| Compound | Space group | Case | Functional | Theoretical VBM–CBM gap [eV] | experiment |
|---|---|---|---|---|---|
| AuAlOSe | P4/nmm | - | HSE | 0.00 | - |
| intermetallic GaSnBi | I4mm | -1% (100) biaxial strain | r²SCAN | 0.00 | - |
| Cu2Ga2STe3 | Pc | ordering with P1 symmetry, 42% of pairs unlike | M08-SO | 3.05 | - |
| intermetallic Co4NiCu | P-6 | - | HSE | 0.00 | - |
| Y4SnSiS2 | I-4m2 | - | GGA-PBEsol | 0.00 | - |
| Pb3Mg2Se5 | R-3m | +2% biaxial strain in the (11-20) plane | HSE | 0.66 | - |
| PdIn2Br4Cl2 | I4/mmm | -1% uniaxial strain along [001] | HSE | 0.84 | - |
| Zr3NbAl2C2 | P-3m1 | P-3m1 order with 17% unlike pairs | GGA-PBEsol | 0.00 | - |
| Tl3AsSe3 (thallium arsenic selenide) | R3m | +2.25% [1-100] uniaxial strain | GW (G0W0 from PBEsol) | 0.73 | unstrained Tl3AsSe3 (R3m): band gap 1.3 eV |
| Nb2WSe6 | C2/m | - | HSE06+D3(BJ) | 0.00 | - |
| molybdenum niobium tin sulfide Mo2NbSnS8 | Amm2 | -2.4% strain along the [001] axis, no transverse cell relaxation | HSE06+D3(BJ) | 0.00 | - |
| Ti2S3Te | P3m1 | external pressure of 2 GPa | TM | 0.00 | - |
| Nb2TaSiGe5 | C2 | +2.4% (001) biaxial strain | GGA-PBEsol | 0.00 | - |
| intermetallic Pd3Sn4 | C2/m | - | GGA-PBEsol | 0.00 | - |
| C8O4Se2 | Pnnm | external pressure of 2 GPa | r²SCAN | 1.24 | - |
| cubic KCdF3 | Pm-3m | on the lattice of RbCdF3 | evGW0@r2SCAN | 6.75 | - |
| CuAlOSe | P4/nmm | - | r2SCAN+rVV10 | 0.00 | - |
| Mg3P2O8 | Cmce | +1% (001) biaxial strain | GGA-PBEsol | 4.83 | - |
| lanthanum yttrium lutetium oxide LaY4LuO9 | Cm | - | HSE | 5.42 | - |
| TaCo3 | P63/mmc | - | WC | 0.00 | - |
| copper bismuth indium selenide Cu2BiInSe4 | I-42m | - | LDA | 0.45 | - |
| TiLi | P4/nmm | - | WC | 0.00 | - |
| indium scandium nitride InScN2 | P-3m1 | ordering with P-3m1 symmetry, 50% of pairs unlike | revM06 | 3.71 | - |
| HgIn4P4Te | R3m | - | r2SCANh+SOC | 0.26 | - |